First-principles data

RPBE on rescaled r²SCAN geometries predicts that an isolated [111] nanowire with a diameter of 0.58 nm, made of AlSc [Pm-3m] (8 atoms per unit cell, composition Al4Sc4) (remark: partly reconstructed from the ideal cut) has a max. site magnetic moment of 0.56 μB, an algebraically smallest magnetic moment on any atom (largest moment defined as positive) of 0.00 μB and a net magnetic moment per 8-atom cell (sum of atomic moments) of 1.78 μB.